Calculated properties

crystal  functional  remark  defect segregation energy, E_seg, from the NiSi bulk to the boundary (negative for attraction) [eV]
diffusion of the pair of substitutional B and a vacancy on Si sites along the (011) twin boundary in MnP-type NiSi  DFT (r2SCAN)  not checked against measurements  -0.44